Simulation summary

trisodium vanadate (I-42m, #121)
functional: r2SCAN
bulk modulus B_0: 54 GPa

zirconium trisulfide (P2₁/m, #11)
functional: r2SCAN+D4
E_exf per unit area: 16.1 meV/Å^2